Computed values

We ran MACE-MPA-0 (machine-learned potential) on Mn$_4$S$_2$TeSe (space group P$\bar{6}$m2) (remark: not the ground state) and found that its wavenumber of the lowest-lying optical phonon at the Brillouin zone centre (negative if imaginary) is 48.83 cm^-1.
We ran PET-OMat-S (machine-learned potential) on MgZnSn4O10 (space group Amm2) (+1% biaxial strain in the (001) plane) and found that its strain energy is 1.970 meV atom⁻¹ and its mean biaxial stress (tension positive) is 2.273 GPa.
We ran PET-MAD-S 1.6 (machine-learned potential) on GaInN$_2$ (space group P3m1) (uniaxially strained by +0.75% along [1$\bar{1}$00]) and found that its wavenumber of the lowest-lying optical phonon at the Brillouin zone centre (negative if imaginary) is 111.4 cm^-1.
When Ba3SrSn4O12 (space group Pmm2) (+2.4% uniaxial strain along [100]) is calculated with MACE-MPA-0 (machine-learned potential), the strain energy is 5.106 meV atom⁻¹ and the tension-positive uniaxial stress is 4.684 GPa.
We ran MACE-MPA-0 (machine-learned potential) on Bi-V and found that its relative total energy (R$\bar{3}$m phase taken as zero) is 126.3 meV atom⁻¹.
We ran DFT-PBEsol on Ti$_3$WO$_8$ (space group P2/m) (+0.75% shear, axes [010] and [001]) and found that its strain energy is 0.207 meV atom⁻¹ and its shear component of the stress tensor is 0.828 GPa.
When Al$_3$Ag (space group Pm$\bar{3}$m) is calculated with DFT-PBE, the DOS near E$_F$ (about ±0.2 eV) is 0.343 states/eV per atom, the Fermi-surface average of v$_F$ is 13.28 10⁵ m/s, the directionally averaged bare plasma frequency is 10.25 eV and the direction-averaged ρλ is 6.729 10⁻¹⁶ Ω m².
We ran revPBE on Al$_2$BiLuO$_6$ (space group P4/mmm) and found that its calculated electronic band gap is 2.76 eV.
We ran DFT (LDA) on ZnPbSSe (space group P4/mmm) and found that its DOS near E$_F$ (about ±0.2 eV) is 0.223 states/eV per atom and its Fermi-surface average of v$_F$ is 7.500 10⁵ m/s.
When Li$_3$AgH$_8$N$_4$ (space group I$\bar{4}$) is calculated with MACE-MPA-0+D3(BJ) (machine-learned potential), the V/N is 8.7 Å^3/atom.
We ran AM05 on body-centered cubic W and found that its DOS near E$_F$ (about ±0.2 eV) is 0.451 states/eV per atom and its Fermi-surface average of v$_F$ is 8.265 10⁵ m/s.
When HfO2 (space group P42/nmc) is calculated with DFT (LDA), the calculated electronic band gap is 4.49 eV. As measured, HfO2 (amorphous) has a band gap of 5.7 eV (electron energy loss spectroscopy).
We ran SevenNet-0 (machine-learned potential) on Fe$_6$NbSi$_6$ (space group P6/mmm) and found that its single-crystal elastic constant C44 is 35.99 GPa, its ν (Hill average) is 0.371, its longitudinal sound velocity v$_l$ (polycrystalline) is 6.514 km/s, its v$_t$ (polycrystal) is 2.946 km/s and its θ$_D$ from the mean sound velocity is 434.0 K.
When rock-salt SrS is calculated with PBE+D3, the ⟨ε$_∞$⟩ is 4.675, the mean long-wavelength refractive index is 2.162 and the birefringence (n$_e$ − n$_o$) is 0.000. In the lab, it shows an electronic permittivity of 4.4 (rock-salt) and a refractive index of 2.11 (at 590 nm).
We ran DFT-PBE on Zn$_5$Mg$_3$Te$_8$ (space group Pmm2) (ordering with Pmm2 symmetry, 25% of pairs unlike) (remark: doubtful: it includes the strain energy of another functional's geometry) and found that its total energy with respect to the Pmm2 configuration with 54% unlike-atom pairs is -5.785 meV atom⁻¹.
We ran DFT-PBEsol on FeBiO$_3$ (space group R3m) and found that its crystal density is 8.889 g cm⁻³, its average nearest-neighbor distance is 1.988 Å, its unit-cell parameter a is 5.426 Å, its unit-cell edge length c is 6.874 Å and its mean distance between the iron site and the 6 closest atoms is 1.945 Å. In the lab, FeBiO3 (rhombohedral R3c) shows a density of 8.33 g/cm³ (powder, X-ray density, XRD Rietveld).